Computed values

Crystal; Case; Method; Remark; C_Q (e²qQ/h) of ¹⁷O [MHz]; Asymmetry ηQ of the quadrupole coupling tensor
amorphous InGaZnO4; "O atom (bonded to 1 In, 2 Ga and 1 Zn; 3.18 Å from the defect) at an O vacancy holding one H (charge -1; as H on metal; the missing O was bonded to 1 In and 3 Ga; nearest metals Ga at 2.0 Å, Ga at 2.2 Å, Ga at 2.5 Å, In at 2.5 Å and In at 2.9 Å)"; DFT-r2SCAN; "such values missed their lab check; a learned potential made the glass; metals trap two of the electrons, and in HSE06 such forms are almost never as stable as charge +1"; -1.91; 0.72